{"formula": "clean tungsten (110) surface", "case": "reaction [C6H5FN]* + MoCl5 → Cl* + [C6H5FN]MoCl4* at a full inhibitor layer of FC6H4NH2 (bound by FC6H4NH2 → C6H5NF* + ½ H2; 2.7 per nm²), A = 1.48 nm² per cell", "xc": "optB88-vdW//r2SCAN+rVV10", "remark": "not checked against measurements", "E(adsorbed products) − E(separated reactants) [eV]": -1.78}
{"formula": "amorphous HfO2 with 6.7 OH per nm²", "case": "reaction [C2H5O]* + Hf(NEtMe)4 → NEtMe* + [C2H5O]Hf(NEtMe)3 (Hf(NEtMe)4 = tetrakis(ethylmethylamido)hafnium) at a full inhibitor layer of ethanol (bound by EtOH + OH* → C2H5O* + H2O; 5.9 per nm²), less one molecule per cell,, 1.19 nm² cell, gas at 10 Pa", "xc": "transition-state theory on rev-vdW-DF2//r2SCAN+rVV10", "remark": "not checked against measurements; one patch of a glass that a learned potential made; the separated products may be too high; with estimated vibrations", "Arrhenius activation energy for product desorption into the gas phase at 250 °C [eV]": 0.70, "log10 k_des (k_des in s⁻¹) for the gaseous product at 250 °C": 12.6}
{"formula": "α-cristobalite SiO2(101) surface with 4.9 Si-H groups per nm²", "case": "reaction Si-H* + Hf(MeCp)2Me(OMe) → Si-OMe* + HfH(MeCp)2Me (Hf(MeCp)2Me(OMe) = methoxo(methyl)bis(methylcyclopentadienyl)hafnium), 1.63 nm² surface unit cell, gas-phase pressure of 10 Pa", "xc": "transition-state theory on HSE06-D3(BJ)//r2SCAN+rVV10", "remark": "not checked against measurements", "log10 k_des (k_des in s⁻¹) for the gaseous product at 250 °C": 12.9}
{"formula": "clean ruthenium (0001) surface", "case": "reaction [C7H7N]H* + Hf(NMe2)4 → [C7H7N]Hf(NMe2)3* + HNMe2 (Hf(NMe2)4 = tetrakis(dimethylamido)hafnium) at a full inhibitor layer of p-toluidine (bound by toluidine → C7H8N* + ½ H2; 1.9 per nm²), 1.57 nm² surface unit cell, gas-phase pressure of 10 Pa", "xc": "transition-state theory on rev-vdW-DF2//r2SCAN+rVV10", "remark": "not checked against measurements; with estimated vibrations", "log10 of the site-normalized net reaction rate in s⁻¹ at 150 °C, with competing channels neglected": -7.4, "log10 of the site-normalized net reaction rate in s⁻¹ at 250 °C, with competing channels neglected": -7.3, "log10 of the site-normalized net reaction rate in s⁻¹ at 350 °C, with competing channels neglected": -7.2}
{"formula": "TiN (100), bare", "case": "reaction MoO2Cl2 → MoO2Cl* + Cl* at a full inhibitor layer of 1,2-ethanedithiol (bound by ethanedithiol → C2H5S2* + ½ H2; 3.4 per nm²), less one molecule per cell,, 1.78 nm² surface unit cell, gas-phase pressure of 10 Pa", "xc": "transition-state theory on rev-vdW-DF2//r2SCAN+rVV10", "remark": "not checked against measurements; an unconfirmed saddle; the reference layer relaxed to a lower form; with estimated vibrations", "kB T² d ln k/dT for the reaction from the adsorbed state at 400 °C [eV]": 0.78, "log10(k/s⁻¹) from the adsorbed state at 400 °C": 7.4, "log10 of the one-way (forward) rate per site in s⁻¹ at 400 °C, with no reverse reaction": 4.2}
{"formula": "clean copper (111) surface", "case": "reaction [C4H9S]* + MoCl5 → Cl* + [C4H9S]MoCl4 at a full inhibitor layer of butanethiol (bound by BuSH → C4H9S* + ½ H2; 6.1 per nm²), less one molecule per cell,, 1.48 nm² surface unit cell, gas-phase pressure of 10 Pa", "xc": "transition-state theory on optB88-vdW//r2SCAN+rVV10", "remark": "not checked against measurements; each molecule is taken to wait as the bound ion; from a constrained structure, not a true saddle; the adsorbed precursor is ionized, so this holds only at about one per cell; the top may be a constrained point on the way into the layer; with estimated vibrations", "log10(k/s⁻¹) from the adsorbed state at 400 °C": 7.4}